DFT results

Sr4Se3S [R-3m]; hybrid DFT (HSE06); calculated lowest direct bandgap: 3.70 eV; calculated electronic band gap E_g with SOC included: 2.96 eV; calculated SOC-corrected minimum direct gap: 3.59 eV
CrPoBr [P3m1]; hybrid DFT (HSE06); calculated lowest direct bandgap: 1.93 eV
Ba2CrO3Cl [P4/nmm]; hybrid DFT (HSE06); calculated lowest direct bandgap: 3.36 eV
Sr2ScMoO6 [P-1]; r2SCAN+U; calculated lowest direct bandgap: 0.96 eV
K2Ag2MgCl6 [R-3m]; hybrid DFT (HSE06); calculated lowest direct bandgap: 4.11 eV; calculated electronic band gap E_g with SOC included: 4.04 eV
Rb2Ag2HfTe4 [C222]; hybrid DFT (HSE06); calculated lowest direct bandgap: 2.33 eV; calculated electronic band gap E_g with SOC included: 2.04 eV; calculated SOC-corrected minimum direct gap: 2.29 eV
C6H24Cl6N3Sb [P-1]; hybrid DFT (HSE06); calculated lowest direct bandgap: 4.60 eV; calculated electronic band gap E_g with SOC included: 4.50 eV; calculated SOC-corrected minimum direct gap: 4.50 eV
EuTiSbO6 [P312]; hybrid DFT (HSE06); calculated lowest direct bandgap: 3.20 eV
Cs4AsF [C2/c]; hybrid DFT (HSE06); calculated lowest direct bandgap: 0.44 eV; calculated electronic band gap E_g with SOC included: 0.40 eV; calculated SOC-corrected minimum direct gap: 0.42 eV
NaAg2EuF8 [I422]; hybrid DFT (HSE06); calculated lowest direct bandgap: 3.47 eV
K2SrSnTe4 [I-42m]; hybrid DFT (HSE06); calculated lowest direct bandgap: 1.64 eV; calculated electronic band gap E_g with SOC included: 1.58 eV; calculated SOC-corrected minimum direct gap: 1.58 eV
C17H15N3 [P-1]; r2SCAN+rVV10; calculated lowest direct bandgap: 2.30 eV
BaAg2CuF8 [I-4]; hybrid DFT (HSE06); calculated lowest direct bandgap: 0.89 eV
InTiTaO6 [P-31c]; hybrid DFT (HSE06); calculated lowest direct bandgap: 4.47 eV; calculated electronic band gap E_g with SOC included: 4.22 eV; calculated SOC-corrected minimum direct gap: 4.46 eV
Ba2Re6S11 [R-3c]; DFT (r2SCAN); calculated lowest direct bandgap: 1.63 eV; calculated electronic band gap E_g with SOC included: 1.47 eV
C8H7F3O [P212121]; hybrid DFT (HSE06); calculated lowest direct bandgap: 5.51 eV; calculated electronic band gap E_g with SOC included: 5.16 eV